When InLaRh₃Se₂ (space group R3̄m, #166) is calculated with the learned potential PET-MAD, at its own relaxed structure and not DFT's, the relaxed volume (MLIP only) is 19.94 Å³/atom, the MLIP formation energy of the MLIP-relaxed structure is -0.949 eV per atom and the energy above the convex hull after relaxation with a machine-learned potential alone is 103 meV atom⁻¹. When CrCN2F (space group Pnma) is calculated with a learned potential, which relaxed it where DFT didn't, the relaxed volume (MLIP only) is 10.54 Å³/atom, the MLIP formation energy of the MLIP-relaxed structure is -0.811 eV per atom and the energy above the convex hull after relaxation with a machine-learned potential alone is 132 meV atom⁻¹. When Eu₂O₄Si (space group Ccce, #68) is calculated with the learned potential PET-OMATPES, at its own relaxed structure and not DFT's, the relaxed volume (MLIP only) is 14.14 Å³/atom, the MLIP formation energy of the MLIP-relaxed structure is -3.107 eV per atom and the energy above the convex hull after relaxation with a machine-learned potential alone is 63 meV atom⁻¹. When Fe₅Mg₅Ni₂O₇ (space group P4/mmm, #123) is calculated with a learned potential, which relaxed it where DFT didn't, the relaxed volume (MLIP only) is 9.91 Å³/atom, the MLIP formation energy of the MLIP-relaxed structure is -1.902 eV per atom and the energy above the convex hull after relaxation with a machine-learned potential alone is 72 meV atom⁻¹. When MgFe2As2 (space group P-3m1) is calculated with a learned potential, which relaxed it where DFT didn't, the relaxed volume (MLIP only) is 17.29 Å³/atom, the MLIP formation energy of the MLIP-relaxed structure is -0.195 eV per atom and the energy above the convex hull after relaxation with a machine-learned potential alone is 181 meV atom⁻¹. When NPSi (space group Pnma, #62) is calculated with a learned potential, which relaxed it where DFT didn't, the relaxed volume (MLIP only) is 13.87 Å³/atom, the MLIP formation energy of the MLIP-relaxed structure is -0.639 eV per atom and the energy above the convex hull after relaxation with a machine-learned potential alone is 136 meV atom⁻¹. When NaCaFe4P4 (space group P-3m1) is calculated with a learned potential, which relaxed it where DFT didn't, the relaxed volume (MLIP only) is 16.22 Å³/atom, the MLIP formation energy of the MLIP-relaxed structure is -0.489 eV per atom and the energy above the convex hull after relaxation with a machine-learned potential alone is 157 meV atom⁻¹. When BRh₄Ru₂Ti₂ (space group I4/mmm, #139) is calculated with the learned potential PET-MAD, at its own relaxed structure and not DFT's, the relaxed volume (MLIP only) is 13.42 Å³/atom, the MLIP formation energy of the MLIP-relaxed structure is -0.589 eV per atom and the energy above the convex hull after relaxation with a machine-learned potential alone is 62 meV atom⁻¹. We ran the learned potential PET-MAD, at its own relaxed structure and not DFT's on C₂NaO₆Y (space group P2, #3) and found that its relaxed volume (MLIP only) is 16.15 Å³/atom, its MLIP formation energy of the MLIP-relaxed structure is -2.229 eV per atom and its energy above the convex hull after relaxation with a machine-learned potential alone is 57 meV atom⁻¹. When GaLi₃O₃ (space group C2/m, #12) is calculated with a learned potential, which relaxed it where DFT didn't, the relaxed volume (MLIP only) is 9.83 Å³/atom, the MLIP formation energy of the MLIP-relaxed structure is -2.128 eV per atom and the energy above the convex hull after relaxation with a machine-learned potential alone is 136 meV atom⁻¹. We ran a learned potential, which relaxed it where DFT didn't on Fe2O3 (space group P-1) and found that its relaxed volume (MLIP only) is 10.72 Å³/atom, its MLIP formation energy of the MLIP-relaxed structure is -1.689 eV per atom and its energy above the convex hull after relaxation with a machine-learned potential alone is 64 meV atom⁻¹. When GdW3Re3 (space group P63/mmc) is calculated with the learned potential PET-OMATPES, at its own relaxed structure and not DFT's, the relaxed volume (MLIP only) is 17.07 Å³/atom, the MLIP formation energy of the MLIP-relaxed structure is 0.242 eV per atom and the energy above the convex hull after relaxation with a machine-learned potential alone is 314 meV atom⁻¹. When BC₂CoN₂ (space group P4̄m2, #115) is calculated with a learned potential, which relaxed it where DFT didn't, the relaxed volume (MLIP only) is 7.85 Å³/atom, the MLIP formation energy of the MLIP-relaxed structure is 0.037 eV per atom and the energy above the convex hull after relaxation with a machine-learned potential alone is 488 meV atom⁻¹. We ran a learned potential, which relaxed it where DFT didn't on GdHg₆Pt₃ (space group P6̄m2, #187) and found that its relaxed volume (MLIP only) is 20.62 Å³/atom, its MLIP formation energy of the MLIP-relaxed structure is -0.289 eV per atom and its energy above the convex hull after relaxation with a machine-learned potential alone is 121 meV atom⁻¹. We ran the learned potential PET-MAD, at its own relaxed structure and not DFT's on PdRb₂Te₄ (space group I4/mmm, #139) and found that its relaxed volume (MLIP only) is 39.13 Å³/atom, its MLIP formation energy of the MLIP-relaxed structure is -0.625 eV per atom and its energy above the convex hull after relaxation with a machine-learned potential alone is 145 meV atom⁻¹. We ran the learned potential PET-OMATPES, at its own relaxed structure and not DFT's on CuH₉KMn (space group Amm2, #38) and found that its relaxed volume (MLIP only) is 9.39 Å³/atom, its MLIP formation energy of the MLIP-relaxed structure is -0.046 eV per atom and its energy above the convex hull after relaxation with a machine-learned potential alone is 57 meV atom⁻¹. We ran a learned potential, which relaxed it where DFT didn't on Cl₁₀Mn₇Se₂ (space group C2/m, #12) and found that its relaxed volume (MLIP only) is 22.78 Å³/atom, its MLIP formation energy of the MLIP-relaxed structure is -1.494 eV per atom and its energy above the convex hull after relaxation with a machine-learned potential alone is 51 meV atom⁻¹.